Calculated properties

HISS run on VMo2Se2Te4 (P3m1) finished: net magnetic moment = 0.11 μB/atom
rev-vdW-DF2 run on PdCrSe4 (P2/m), spins alternating (010) planes finished: net magnetic moment = 0.00 μB/atom
BEEF-vdW run on AgAl3Pr (#107), +1.5% biaxial strain in the (100) plane, other dimensions held finished: net magnetic moment = 0.47 μB/atom
HSEsol run on Co4Ir3 (#160), +1% uniaxial strain along [1-100] finished: net magnetic moment = 1.24 μB/atom
rev-vdW-DF2 run on 2H-VS2 (P63/mmc) finished: net magnetic moment = 0.25 μB/atom
DFT (PBEsol) run on MnOsSi2 (#4), at 6 GPa finished: net magnetic moment = 0.19 μB/atom
PBEsol+SOC run on Al2MnSi (#139) finished: net magnetic moment = 0.57 μB/atom
optB88-vdW run on ordered Hf0.5Ti0.5Fe2 (#164) (remark: doubtful) finished: net magnetic moment = 0.98 μB/atom
hybrid DFT (HSE06) run on BaCoO6Ta (#149), spins up-up-down finished: net magnetic moment = 0.07 μB/atom
DFT (PBEsol) run on MoPtCo6 (P4/mmm) (remark: doubtful) finished: net magnetic moment = 0.78 μB/atom
rev-vdW-DF2 run on Mo2Se8TaV (#156), +1.5% uniaxial strain along [11-20] finished: net magnetic moment = 0.07 μB/atom
hybrid DFT (HSE06) run on La2Fe17 (R-3m), +2% biaxial strain in the (0001) plane, other dimensions held finished: net magnetic moment = 2.41 μB/atom